PBE gives the (11-20) surface of In2PSb (R3m) (8.8 Å film) (remark: doubtful: it includes the strain energy of another functional's geometry) a specific surface energy of 0.3 J m-2. PBEsol predicts that the (010) face of Al2RuN3 (#59) (6.2 Å film) has a vacuum work function of 4.0 eV. PBEsol gives a N atom occupying an O lattice site (next to 2 Hf) in SnHf2Ba3O9 (#164) (1 in 18) a total spin magnetic moment of the cell of 1 μB and a max. atomic spin moment ms of 0.599 μB. PBE+D3(BJ) gives Sn5CdO6 (#6) a ΔEf of -1.3 eV/atom. MACE-MPA-0 (machine-learned potential) predicts that GaAlSb2 (Cm) has a lowest optical phonon frequency at Γ (imaginary shown as negative) of 44.27 cm-1. LDA predicts that the (010) face of InAgS2 (#33) (4.1 Å film) has an electron affinity of 4.3 eV. PBEsol predicts that a N atom occupying an O lattice site (next to 1 In and 3 Zn) in In2Zn2MgO6 (#160) (16.7% N) (remark: doubtful) has a total spin magnetic moment of the cell of 0.357 μB and a max. atomic spin moment ms of 0.109 μB. LDA predicts that GaAlCdTe4 (#82) has an elastic constant C33 of 54.20 GPa, an elastic constant C44 of 28.10 GPa, a maximum zone-centre phonon frequency ω_max of the modelled cell of 331.5 cm-1, an alloy formation enthalpy from the I-4 parent compounds CdAl2Te4 and CdGa2Te4 of 2.366 meV atom⁻¹, a polycrystalline Poisson's ratio ν (Hill average) of 0.266 and a polycrystalline longitudinal elastic wave velocity vl of 3.313 km s⁻¹. PBEsol gives a Ge atom occupying a Si lattice site in ordered MgSn0.5Si0.5N2 (#5) (1 in 4) a lattice parameter along the a axis of 10.10 Å, a lattice constant b of 4.725 Å, a length of lattice vector c of 9.352 Å, an average distance from the dopant site to its 4 nearest neighbors of 1.873 Å and a relative change in mean atomic volume of 1.277 %. PBE gives a Zn atom occupying an In lattice site (next to 2 As and 2 Sb) in In3AsSb2 (#44) (6.67% Zn) a calculated E_LUMO − E_HOMO of 0.000 eV. RPBE predicts that a 2D slab of WMo2Te6 has an electron affinity of 3.5 eV. HSEsol gives the (11-20) face of CrNaSe2 (#166) (7.3 Å film) a valence band maximum below the vacuum level of 5.1 eV. PBE predicts that the (11-20) face of Cd2HgS2Se (#156) (8.5 Å film) has a mean distance to the closest neighbouring atom of 2.542 Å, a film thickness (nucleus to nucleus) of 7.217 Å and a minimum atomic pair distance r_min of 2.494 Å. PBE predicts that TiSnSr2O6 (#99) has a maximum zone-centre phonon frequency ω_max of the modelled cell of 763.6 cm-1. HSE06 predicts that Nb2VTiO8 (#71) has a magnetization M of 0.2 μB per atom. LDA gives In2Ga2SbP3 (Cmm2) a polycrystalline longitudinal elastic wave velocity vl of 4.813 km s⁻¹, an aggregate shear-wave velocity VS of 2.656 km s⁻¹ and a θD from the mean sound velocity of 305.1 K.